[DFT (r2SCAN)] ZrIr5Al4 (P4/mmm): E_f = -1.04 eV atom⁻¹
[DFT (r2SCAN)] CaLa2Cu2O7 (I4/mmm): maximum local spin magnetic moment μ_spin within a sphere = 0.67 μB